Calculated properties

DFT (PBEsol) run on monoclinic Ag5 Cu4 (space group C2/m) finished: average DOS within approximately ±0.4 eV of the Fermi level = 0.295 states/eV per atom
DFT (PBEsol) run on Mg6RhPt (space group C2/m), neutral Mg-on-Rh antisite, 32-atom cell finished: mean radial displacement of the defect's first coordination shell (positive outward) = 0.164 Å, largest host-atom relaxation distance = 0.172 Å
r2SCAN+D3(BJ)-ATM+SOC run on TaW4Mo (space group P-3m1) finished: enthalpy of formation = -0.07 eV/atom
HSE06 hybrid DFT run on orthorhombic Ag2 Ca1 Sn1(100) surface (space group Pmmn), 12.2 Å thick film finished: computed electronic band gap = 0.00 eV
MACE-MPA-0 (machine-learned potential) run on Ba4GaGe7 (space group P-6m2) finished: volume per atom = 29.2 Å^3/atom
HSE06 hybrid DFT run on tetragonal Ni2 Sb2 Sr1(100) surface (space group P4/nmm), 4.5 Å thick film finished: computed electronic band gap = 0.00 eV
r2SCAN meta-GGA run on Sr5Bi2O2 (space group P4/mmm) finished: cell length a = 5.088 Å, cell parameter along the c axis = 10.07 Å
SevenNet-l3i5 (machine-learned potential) run on monoclinic Ir2 N1 P3 (space group P21) (remark: doubtful: it relaxed to a cell whose proportions differ from the given one's by over 8%) finished: S-wave velocity of the polycrystalline material = 2.458 km/s, ΘD (elastic) = 336.9 K
DFT-LDA run on hexagonal Al3 Cu2 Sr1 (space group P6/mmm) (remark: doubtful) finished: average DOS within approximately ±0.4 eV of the Fermi level = 0.336 states/eV per atom
HSE12 run on tetragonal zinc orthosilicate(101) surface (space group I-42m), 4.0 Å thick film finished: EA = 3.27 eV
r2SCAN+rVV10 run on rhombohedral Co2 Ir2 Ru1(10-11) surface (space group R-3m), 9.1 Å thick film finished: work function = 4.99 eV
DFT (PBEsol) run on triclinic Cu3 S8 Ta2 Tl3 (space group P1), As dopant on a S site (As_S) (site 1 of 4), 1/16 substitution finished: computed largest Eg near the Fermi energy = 1.449 eV, computed HOMO-LUMO energy gap ΔEHL = 0.105 eV
HSE06 hybrid DFT run on orthorhombic Cd2 Hg2 Mg1 Te5(010) surface (space group Imm2), 4.6 Å thick film finished: E_surf = 0.17 J/m2
HSE06 hybrid DFT run on rhombohedral Br6 Ca1 Ge1 Na2 (space group R3) finished: cell length a = 7.353 Å, cell parameter along the c axis = 19.71 Å
DFT (PBEsol) run on monoclinic Sc5 Te8 (space group C2/m) finished: average DOS within approximately ±0.4 eV of the Fermi level = 0.272 states/eV per atom
r2SCAN meta-GGA run on BaNiSn (space group P213), (001) surface, 10.3 Å film finished: E_surf = 0.83 J/m2